DFT results

Calculations on Ti10B3C3Si4 (No. 10) with LDA (remark: doubtful: it includes the strain energy of another functional's geometry) yield a Ti5C3Si2–Ti5B3Si2 mixing energy (R-3m endmembers as reference) of -7.125 meV atom⁻¹.

With r2SCAN, we obtain for the neutral O vacancy (VO) (site 5 of 8) in Ti3SiO8 (No. 6) (pure-element reservoirs, 24-atom supercell) (remark: doubtful: it includes the strain energy of another functional's geometry) an E_form of 5.58 eV.